O7P2PdZn [Imma] by derived from HSE06, and from the study of doping limits (r2SCAN, against HSE06's band edges) → width of the Fermi-level window between the doping limits 2.17 eV
AgIn2SbTe2 [I-4m2] by derived from HSE06, and from the study of doping limits (r2SCAN, against HSE06's band edges) → width of the Fermi-level window between the doping limits 0.69 eV
O4PTb [P21/c] by derived from HSE06, and from the study of doping limits (r2SCAN, against HSE06's band edges) → width of the Fermi-level window between the doping limits 4.47 eV
corundum-type Mg4O9Ta2 by derived from HSE06, and from the study of doping limits (r2SCAN, against HSE06's band edges) → width of the Fermi-level window between the doping limits 3.83 eV
HgBeTe2 [I-42d] by derived from HSE06+D3, and from the study of doping limits (r2SCAN, against HSE06's band edges) → width of the Fermi-level window between the doping limits 1.72 eV
Ag2GeHgSeTe3 [Cm] by derived from HSE06, and from the study of doping limits (r2SCAN+rVV10, against HSE06's band edges) → width of the Fermi-level window between the doping limits 0.39 eV
Cu3PS2Se2 [Pmn21] by derived from HSE06, and from the study of doping limits (r2SCAN, against HSE06's band edges) → width of the Fermi-level window between the doping limits 1.57 eV
SbAsSe3 [Pnma] by derived from HSE06, and from the study of doping limits (r2SCAN+rVV10, against HSE06's band edges) → width of the Fermi-level window between the doping limits 0.73 eV